First-principles data

crystal & space group & method & result \\
\hline
MnO2 & P-31m & Boltzmann equation in r2SCAN+U & share of the lattice thermal conductivity that is tunnelling between modes at 300 K by the Boltzmann equation in r2SCAN+U 0.78 %; mean width of the phonons, as a share of their frequency, at 300 K by the Boltzmann equation in r2SCAN+U 0.59 % \\
magnesium cobalt vanadium oxide (Mg$_{2}$CoV$_{2}$O$_{8}$) & Cmce & Boltzmann equation in r2SCAN+U & share of the lattice thermal conductivity that is tunnelling between modes at 300 K by the Boltzmann equation in r2SCAN+U 7.00 %; mean width of the phonons, as a share of their frequency, at 300 K by the Boltzmann equation in r2SCAN+U 1.60 % \\
manganese vanadium oxide (MnVO$_{4}$) & Imma & Boltzmann equation in r2SCAN+U+rVV10 & share of the lattice thermal conductivity that is tunnelling between modes at 300 K by the Boltzmann equation in r2SCAN+U 3.19 %; mean width of the phonons, as a share of their frequency, at 300 K by the Boltzmann equation in r2SCAN+U 1.59 % \\
potassium manganese oxide (KMn$_{3}$O$_{6}$) & C2/c & Boltzmann equation in r2SCAN+U & share of the lattice thermal conductivity that is tunnelling between modes at 300 K by the Boltzmann equation in r2SCAN+U 10.14 %; mean width of the phonons, as a share of their frequency, at 300 K by the Boltzmann equation in r2SCAN+U 1.36 % \\
chromium fluoride (Cr$_{2}$F$_{5}$) & C2/c & Boltzmann equation in r2SCAN+U & share of the lattice thermal conductivity that is tunnelling between modes at 300 K by the Boltzmann equation in r2SCAN+U 15.31 %; mean width of the phonons, as a share of their frequency, in r2SCAN+U at 300 K 3.4 % \\
CoCu$_{2}$SiO$_{5}$ & C2/m & Boltzmann equation in r2SCAN+U & share of the lattice thermal conductivity that is tunnelling between modes at 300 K by the Boltzmann equation in r2SCAN+U 12.65 %; mean width of the phonons, as a share of their frequency, at 300 K by the Boltzmann equation in r2SCAN+U 3.97 % \\
CuMgS$_{2}$O$_{8}$ & P2$_{1}$/c & Boltzmann equation in r2SCAN+U & share of the lattice thermal conductivity that is tunnelling between modes at 300 K by the Boltzmann equation in r2SCAN+U 10.14 %; mean width of the phonons, as a share of their frequency, at 300 K by the Boltzmann equation in r2SCAN+U 2.00 % \\
langasite-type NbFe$_{3}$Ba$_{3}$Si$_{2}$O$_{14}$ & - & Boltzmann equation in r2SCAN+U & share of the lattice thermal conductivity that is tunnelling between modes at 300 K by the Boltzmann equation in r2SCAN+U 22.93 %; mean width of the phonons, as a share of their frequency, at 300 K by the Boltzmann equation in r2SCAN+U 3.18 % \\
GdCu6O8Cl & Fm-3m & Boltzmann equation in r2SCAN+U & share of the lattice thermal conductivity that is tunnelling between modes at 300 K by the Boltzmann equation in r2SCAN+U 3.18 %; mean width of the phonons, as a share of their frequency, in r2SCAN+U at 300 K 2.6 % \\
barium iron oxide (Ba$_{3}$Fe$_{2}$O$_{5}$) & Immm & Boltzmann equation in r2SCAN+U & share of the lattice thermal conductivity that is tunnelling between modes at 300 K by the Boltzmann equation in r2SCAN+U 11.03 %; mean width of the phonons, as a share of their frequency, at 300 K by the Boltzmann equation in r2SCAN+U 3.88 % \\
CuGeO$_{3}$ & R$\bar{3}$ & Boltzmann equation in r2SCAN+U & share of the lattice thermal conductivity that is tunnelling between modes at 300 K by the Boltzmann equation in r2SCAN+U 13.49 %; mean width of the phonons, as a share of their frequency, at 300 K by the Boltzmann equation in r2SCAN+U 1.73 % \\
Mg3V2O8 & Cmce & Boltzmann equation in r2SCAN+U+rVV10 & share of the lattice thermal conductivity that is tunnelling between modes at 300 K by the Boltzmann equation in r2SCAN+U 5.60 %; lattice thermal conductivity in its worst direction at 300 K by the Boltzmann equation in r2SCAN+U 9.27 W/(m K); ratio of the best direction's lattice thermal conductivity to the worst's at 300 K by the Boltzmann equation in r2SCAN+U 1.26; mean width of the phonons, as a share of their frequency, at 300 K by the Boltzmann equation in r2SCAN+U 1.33 %; mean lattice thermal conductivity in r2SCAN+U with dispersion forces at 300 K 10.46 W/(m K) \\